[r2SCAN] Ti/InAlP2(110) interface: interface energy = -1.36 J/m²
[r2SCAN] GdSi/GaP(110) interface: interface energy = -0.541 J/m²
[r2SCAN] PdSi/Cd2SeTe(110) interface: interface energy = 0.598 J/m²
[r2SCAN] Al/ZnSe(001) interface: interface energy = 0.446 J/m²
[r2SCAN] LaSi2/InGaP2(110) interface: interface energy = 0.110 J/m²
[r2SCAN] PdIn/InGaAs2(001) interface: interface energy = 0.994 J/m²
[r2SCAN] Pt2Ge/BAs(001) interface: interface energy = 0.394 J/m²
[r2SCAN] Cu/Ta: interface energy = 0.609 J/m², work of separation = 3.53 J/m²
[r2SCAN] Tm/InP(100) interface: interface energy = -3.29 J/m²
[r2SCAN] ReSi on SiGe(110): interface energy = 1.30 J/m²
[r2SCAN] Tl on CdTe(110): interface energy = 0.114 J/m²
[r2SCAN] Be/Ga2AsSb(001) interface: interface energy = 1.43 J/m²
[r2SCAN] NbC on Cd2SeTe(001): interface energy = 0.546 J/m²
[r2SCAN] CoSi2/CdS(0001) interface: interface energy = 1.51 J/m²
[r2SCAN] Sb/InAlP2(001) interface: interface energy = 0.628 J/m²
[r2SCAN] ZrSi/Cd2SeTe(001) interface: interface energy = 0.164 J/m²
[r2SCAN] Sc3Si5/Ga2AsSb(110) interface: interface energy = 0.265 J/m²
[r2SCAN] Sc3Si5 on ZnS(001): interface energy = -0.810 J/m²
[r2SCAN] Ba/GaAs(110) interface: interface energy = -2.13 J/m²
[r2SCAN] RhSi/Si(111) interface: interface energy = 0.982 J/m²
[r2SCAN] Al/InAs(110) interface: interface energy = 0.651 J/m²
[r2SCAN] Sr/InP(100) interface: interface energy = -2.34 J/m²
[r2SCAN] NiSi/Si(110) interface: interface energy = 1.32 J/m²
[r2SCAN] Cr/CdSe(10-10) interface: interface energy = 1.54 J/m²